Computed values

We ran r2SCAN meta-GGA on MnFeSn4 intermetallic [I422] (remark: doubtful: it includes the strain energy of another functional's geometry) and found that its formation energy from the elements is 0.11 eV per atom.
We ran r2SCAN meta-GGA on Ru substituting for Mo in MoP [P-6m2] (1 in 27) and found that its DOS near EF (about ±0.4 eV) is 0.380 states/eV per atom.
When a neutral Sc vacancy (site 2 of 2) in YSc2AlO6 [R3] (40-atom cell) is calculated with DFT (PBEsol), the net magnetic moment of the simulation cell (spin only) is 3 μB and the maximum atom-resolved spin moment is 0.228 μB.
We ran r2SCAN+D3(BJ)-ATM on the (11-20) surface of rubidium yttrium scandium sulfide Rb2YScS4 [P-3m1] (9.8 Å thick film) and found that its CBM depth below vacuum is 2.30 eV.
When a substitutional gold impurity at the iron site (Au_Fe) in FePt4 intermetallic [R-3m] (1/7 substitution) is calculated with DFT (PBEsol), the a-axis length is 2.740 Å, the c is 33.67 Å, the average bond length at the dopant site (12 nearest neighbors) is 2.743 Å and the relative change in mean atomic volume is 0.994 %.
We ran r2SCAN meta-GGA on Ba2SrLu2O5Te [I4/mmm] and found that its calculated bandgap energy is 2.80 eV.
We ran DFT-LDA on a substitutional palladium impurity at the aluminum site (Pd_Al) in B8 AlP (1/24 substitution) and found that its DOS near EF (about ±0.4 eV) is 0.197 states/eV per atom.
We ran r2SCAN meta-GGA on a substitutional zirconium impurity at the aluminum site (Zr_Al) in khatyrkite (Al2Cu) (6.25% Zr-doped) and found that its a-axis length is 5.996 Å, its c is 4.903 Å, its average bond length at the dopant site (15 nearest neighbors) is 3.045 Å and its relative change in mean atomic volume is 1.975 %.